{"formula": "Tl15Sr16AuBr32Cl16", "sg": "P1", "xc": "r²SCAN+rVV10", "incompressibility [GPa]": 23}